DFT results

rev-vdW-DF2 run on the reaction SiCl2OCH3* → CH3O* + SiCl2* on Si-terminated HfSi(210) (axes b < c < a) (remark: not checked against measurements) finished: energy change of the surface reaction, each species adsorbed on its own = 0.12 eV
r2SCAN on HSE06 geometries run on cubic yttria (Ia3̄, #206), defect pair of a substitutional Ge impurity at the Y site and an O vacancy (Ge_Y–V_O), charge 0, spin 1/2, on the Y site with 6 O at a mean 2.28 Å, about C1 symmetry, nucleus: Y with 5 O at 2.21 to 2.30 Å, 3.79 Å from the atom with the most spin (remark: this charge is never the stable one; the isotropic part lacks core polarization) finished: ⁸⁹Y Fermi contact coupling a_iso = -57.0 MHz, anisotropic ⁸⁹Y hyperfine parameter b (A∥ = a + 2b) = -5.59 MHz
r2SCAN+rVV10//rev-vdW-DF2 run on step Ta(CH₂)* → Ta* + CH₂* on the N-terminated ε-TaN(101̄1) face (remark: the same calculation in rev-vdW-DF2 missed its lab check) finished: forward activation barrier from the adsorbed reactant = 0.85 eV
TASK on r2SCAN+rVV10 geometries run on 2H-MoTe₂ (space group P63/mmc) with Sb replacing 2.08% of the Te atoms (5.4×10²⁰ cm⁻³), layered bulk, neutral dopants in a periodic supercell, undoped r2SCAN+rVV10 lattice parameters, without SOC (remark: the same calculation in HSE06 missed its lab check; the sampled k-points may miss some valleys) finished: doping-induced increase in optical bandgap = 0.009 eV
rev-vdW-DF2 run on HCOOH/Ru(101̄5) with 1.8 preadsorbed C6H5C2H5 per nm², 1.69 nm² cell, PhEt: ethylbenzene (remark: this method missed its lab check on clean surfaces; an adsorbed state may be short-lived; the clean surface's cell may differ in width) finished: change in adsorbate binding energy from the clean surface (positive = weakened, negative = strengthened) = 0.07 eV
r2SCAN run on silicon (Si) (Fd3̄m, #227), substitutional Re on the Si site at the 90° Shockley partial dislocation, Burgers vector 1/6⟨112⟩, line along ⟨110⟩, glide plane (111), core structure: glide set, with the double-period reconstruction, one defect per 15.4 Å of line (remark: this method missed its lab check) finished: dislocation binding energy of the defect with charge -1, positive if attractive = 0.84 eV, dislocation binding energy of the defect with charge 0, positive if attractive = 0.85 eV
HSE06 run on ordered Mg₀.₇₅Cd₀.₂₅Te (P4̄3m, #215), substitutional Si impurity at the Cd site (Si_Cd), atomically ordered alloy finished: zero-phonon line energy E_ZPL for capture of a hole by the defect with charge 0 = 1.44 eV, Franck-Condon shift dFC for capture of a hole by a center of charge 0 = 0.42 eV, avg. phonon energy (h⁺ capture at q = 0) = 20 meV, lower bound on the Huang–Rhys factor S for hole capture in charge state 0 = 21.4, ΔEb (classical, nonradiative hole capture, q = 0) = 0.62 eV, peak photon energy emitted if hole capture by the 0 charge state is radiative = 1.02 eV
r2SCAN+rVV10 run on single Co adatom on the Mo(110) surface whose outermost layer is one-quarter Zn (remark: the added element's arrangement is assumed) finished: nearest-neighbour distance to Mo at the preferred adsorption site = 2.38 Å, vertical adatom height in the most favourable adsorption site, referenced to the clean surface's outermost atom = 1.52 Å, net Bader charge at the lowest-energy adsorption site = -0.27 e, magnitude of the adatom's Hirshfeld magnetic moment (spin only) at the lowest-energy site = 1.93 Bohr magnetons
HSE06 run on germanium (Ge), interstitial vanadium atom, at the measured lattice, charge +1, spin 2, about Td symmetry, nucleus: Ge with 4 Ge at 2.44 to 2.45 Å, 6.19 Å from the atom with the most spin, mean of 12 alike (remark: a mean over unlike nuclei or directions) finished: Voronoi spin population of the atom = 0.004 electrons, p-orbital spin population in the atom's PAW sphere = 0.001 electrons
transition-state theory on rev-vdW-DF2//r2SCAN+rVV10 run on InN(0001̄):H, reaction GaCl(g) + H* → GaHCl* (insertion in a surface bond) at a surface N atom, three-quarters of the surface atoms H-terminated, A = 1.30 nm² per cell (remark: not checked against measurements) finished: common logarithm of the barrier-crossing frequency per free site, in s⁻¹, from the gas at 1 Torr and 550 °C = 0.4, common logarithm of the barrier-crossing frequency per free site, in s⁻¹, from the gas at 1 Torr and 700 °C = 0.8, log10 k (s⁻¹) for barrier crossing from the adsorbed state, 400 °C = -0.1, log10 k (s⁻¹) for barrier crossing from the adsorbed state, 550 °C = 2.3, log10 k (s⁻¹) for barrier crossing from the adsorbed state, 700 °C = 3.9
RPBE run on interstitial N at the (114)[1-10] symmetric tilt grain boundary in C11b WSi2, one solute atom per 0.82 nm² (remark: not checked against measurements) finished: Rice-Wang strengthening energy per solute atom (positive = strengthening, negative = embrittling), solute left at its as-cleaved site = -1.67 eV
r2SCAN on HSE06 geometries run on aluminum nitride (AlN), defect pair of a substitutional C impurity at the N site and a substitutional Ti impurity at the Al site (C_N–Ti_Al), net charge -1, electron spin 1/2, roughly Cs local symmetry finished: spin population summed over all Al atoms = 0.09 electrons, spin population summed over all C atoms = -0.02 electrons, spin population summed over all N atoms = 0.12 electrons, spin population summed over all Ti atoms = 0.82 electrons
DD-r2SCAN run on baddeleyite (zirconium dioxide), defect pair of a substitutional Ge impurity at the Zr site and a substitutional N impurity at the O site (Ge_Zr–N_O), energetically preferred configuration in each charge state (remark: its two charges lie on unlike sites or axes; not checked against measurements) finished: (+/-) transition level above the valence band = 2.54 eV, pressure derivative of the (+1/-1) level position above the valence-band maximum = 12 meV/GPa, d[EC − ε(+1/-1)]/dP = -10 meV/GPa
HSE06 run on rhombohedral bismuth telluride (R3̄m, #166), substitutional Pd impurity at the Bi site (Pd_Bi) (remark: a charge may not be stable; unreliable, as a larger cell changes the relaxation energy greatly; this method missed its lab check on levels) finished: relaxation energy E_rel (electron capture, initial charge 0) = 0.34 eV, average phonon energy for electron capture in charge state 0 = 9 meV
r2SCAN on HSE06 geometries run on m-hafnia, defect pair of a substitutional Al impurity at the Hf site and a substitutional Si impurity at the Hf site (Al_Hf–Si_Hf), charge 0, spin 1/2, about C1 symmetry, nucleus: Si with 4 O at 1.64 to 1.66 Å, part of the defect, 2.87 Å from the atom with the most spin (remark: a lower, rearranged state exists) finished: Voronoi spin population of the atom = -0.006 electrons
HSE06 on r2SCAN geometries run on amorphous In-Ga oxide (In:Ga = 1:1), O atom (bonded to 2 In and 1 Ga at 1.84 to 2.13 Å), defect-free, quenched sample 8 (remark: such values missed their lab check; a learned potential made the glass) finished: ¹⁷O C_Q = 5.78 MHz